DFT results

At the r2SCAN meta-GGA level, Sr2Ga2O5 (Pbca, orthorhombic) shows a volume of 14 Å³ per atom. According to DFT (PBEsol), half-Heusler TiRhSn has a volume of 19 Å³ per atom. At the r2SCAN meta-GGA level, BaMg6O(PO4)4 (R-3m, rhombohedral) shows a volume of 11 Å³ per atom. According to HSE06 hybrid DFT, CuSbS3 (P2_1/c, monoclinic) has a volume of 25 Å³ per atom.